HSE run on orthorhombic AgAlO₂, Al monovacancy finished: (3-/2-) CTL above the VBM = 2.32 eV, (3-/2-) CTL below the CBM = 0.07 eV
HSE run on hexagonal delafossite CuScO₂, Sc on the Cu site finished: (1+/2+) CTL above the VBM = 1.95 eV, (1+/2+) CTL below the CBM = 1.72 eV, (0/1+) CTL above the VBM = 2.71 eV, (0/1+) CTL below the CBM = 0.96 eV, (1-/0) CTL above the VBM = 2.88 eV, (1-/0) CTL below the CBM = 0.79 eV
r²SCAN run on monoclinic TeOF₂ (P2₁), neutral F monovacancy, 2a site (0.28, 0.38, 0.58), F-rich conditions finished: E_form = 4.0 eV
r²SCAN+U run on monoclinic LaV(PO₄)₂ (C2), (1 0 0)-oriented surface, top layer O, then O finished: surface energy per unit area = 1.0 J/m^2